DFT results

DD-r2SCAN run on monoclinic hafnium oxide (P21/c), O_i, in its lowest form at each charge (remark: not checked against measurements) finished: relaxation volume in charge state -2 with the Fermi level at the valence band maximum = 4.2 Å3, Ω_rel for q = -2 with EF at the conduction-band minimum = 1.7 Å3, strain derivative of the defect formation energy, dE_f/dε, for biaxial tension in the (001) plane, q = -2, EF at the VBM = 30 meV/%, formation energy change per unit tensile strain under [100] uniaxial stress, q = -2, EF at the valence band maximum = -21 meV/%
HSE06 run on germanium, Cu_Ge, in its lowest form at each charge (remark: the spin is unsure) finished: relaxation volume in charge state -1 with the Fermi level at the valence band maximum = -3.7 Å3, Ω_rel for q = -1 with EF at the conduction-band minimum = -11.8 Å3, lowest (most negative or least positive) strain derivative of the formation energy among defect orientations, (001) biaxial tension, charge state -1, Fermi level at the valence band maximum = -103 meV/%, max. slope of formation energy vs. (001) biaxial tensile strain across orientational variants of the defect, q = -1, EF = VBM = 84 meV/%, rate of change of the formation energy with uniaxial-stress tensile strain along [110], q = -1, Fermi energy at the valence band edge, lowest value over orientations = -50 meV/%, strain coefficient of the formation energy (tension positive) for uniaxial loading along [110] with free lateral relaxation, most positive over orientations, charge -1, Fermi level at EV = 41 meV/%
HSE06 run on rutile tin dioxide, Ti_Sn-V_Sn associate, in the lowest form on its migration path (remark: not checked against measurements) finished: relaxation volume in charge state -4 with the Fermi level at the valence band maximum = 7.6 Å3, Ω_rel for q = -4 with EF at the conduction-band minimum = -27.7 Å3
DD-r2SCAN run on CuAu-I ordered In0.5Ga0.5As (P-4m2), V_In-H_i associate, an ordered alloy, in its lowest form at each charge (remark: not checked against measurements) finished: relaxation volume in charge state -1 with the Fermi level at the valence band maximum = -18.2 Å3, Ω_rel for q = -1 with EF at the conduction-band minimum = -34.2 Å3, strain derivative of the defect formation energy, dE_f/dε, for biaxial tension in the (001) plane, q = -1, EF at the VBM = 185 meV/%, strain coefficient of the formation energy (tension positive) for uniaxial loading along [100] of the tetragonal cell with free lateral relaxation, most negative or least positive over orientations, charge -1, Fermi level at EV = 60 meV/%, upper limit over orientations of the formation energy vs. tensile strain slope, [100] uniaxial stress in the tetragonal setting, charge -1, Fermi energy at the valence band edge = 122 meV/%
HSE06 run on 3C-SiC (F-43m), Mo on Si's site, in its lowest form at each charge (remark: not checked against measurements) finished: relaxation volume in charge state +2 with the Fermi level at the valence band maximum = 4.8 Å3, Ω_rel for q = +2 with EF at the conduction-band minimum = 4.0 Å3, strain derivative of the defect formation energy, dE_f/dε, for biaxial tension in the (001) plane, q = +2, EF at the VBM = -93 meV/%, formation energy change per unit tensile strain under [110] uniaxial stress, q = +2, EF at the valence band maximum = -49 meV/%
HSE06 run on cubic diamond (carbon), Hg_C, in its lowest form at each charge (remark: the spin is unsure) finished: relaxation volume ΔV_rel of the 0 charge state = 16.5 Å3, lower bound over defect orientations of the formation energy change per unit tensile biaxial strain in the (001) plane, defect charge 0 = -914 meV/%, upper bound over defect orientations of the formation energy change per unit tensile biaxial strain in the (001) plane, defect charge 0 = -823 meV/%, lowest slope of formation energy vs. tensile strain among defect orientations, uniaxial stress along [110], charge 0 = -533 meV/%, maximum ∂E_form/∂ε over orientations, uniaxial tension along [110] with lateral relaxation, charge state 0 = -373 meV/%
HSE06 run on corundum (alumina), Al_i, in its lowest form at each charge (remark: not checked against measurements) finished: relaxation volume in charge state +3 with the Fermi level at the valence band maximum = 13.0 Å3, Ω_rel for q = +3 with EF at the conduction-band minimum = 37.7 Å3, strain derivative of the defect formation energy, dE_f/dε, for biaxial tension in the (001) plane, q = +3, EF at the VBM = 135 meV/%, formation energy change per unit tensile strain under [100] uniaxial stress, q = +3, EF at the valence band maximum = 47 meV/%
r2SCAN run on beta-gallium oxide, As_Ga, in its lowest form at each charge (remark: not checked against measurements) finished: relaxation volume ΔV_rel of the 0 charge state = 9.0 Å3, rate of change of formation energy with (001) in-plane biaxial tensile strain at charge 0 = -146 meV/%, strain coefficient of the formation energy for uniaxial stress along [100], tension positive, charge state q = 0 = -43 meV/%
r2SCAN run on MnP-type nickel monosilicide (Pnma), C_Si (remark: not checked against measurements) finished: relaxation volume = -5.2 Å3, slope of the defect formation energy versus biaxial strain in the (001) plane (tensile positive) = 108 meV/%, strain derivative of the defect formation energy under uniaxial tension along [100] = 7 meV/%
RPBE run on α-molybdenum disilicide, Ti_Mo (remark: not checked against measurements) finished: relaxation volume = 1.5 Å3, slope of the defect formation energy versus biaxial strain in the (001) plane (tensile positive) = 18 meV/%, strain derivative of the defect formation energy under uniaxial tension along [100] = 7 meV/%
DD-r2SCAN run on ordered Hf0.5Zr0.5O2 (Pc), V_O-H_i associate, an ordered alloy, in its lowest form at each charge (remark: not checked against measurements) finished: relaxation volume in charge state -2 with the Fermi level at the valence band maximum = 2.5 Å3, Ω_rel for q = -2 with EF at the conduction-band minimum = -1.8 Å3
r2SCAN run on aluminum (Fm-3m), La_Al finished: relaxation volume V_rel calculated with a supercell of 216 lattice sites = 29.0 Å3, nearest defect atom–Al distance = 3.00 Å
r2SCAN run on gallium nitride, Ni_i, in the lowest form on its migration path (remark: not checked against measurements) finished: relaxation volume ΔV_rel of the 0 charge state = 13.1 Å3
r2SCAN (VASP) run on Si (Fd-3m), B on Si's site at the extrinsic stacking fault on (111), charge 0, with its carrier, as in a heavily doped crystal finished: relaxation volume Ω_rel in the bulk-like region distant from the fault = -18.6 Å3
HSE06 run on gallium phosphide, B_i, in the lowest form on its migration path (remark: not checked against measurements) finished: relaxation volume in charge state +1 with the Fermi level at the valence band maximum = 16.2 Å3, Ω_rel for q = +1 with EF at the conduction-band minimum = 13.0 Å3
r2SCAN run on AlMo3 (Pm-3n), off-center substitutional N at the Al site finished: relaxation volume V_rel calculated with a supercell of 216 lattice sites = -2.6 Å3, nearest defect atom–Mo distance = 1.95 Å, N defect-atom offset from the site center, Δr = 1.04 Å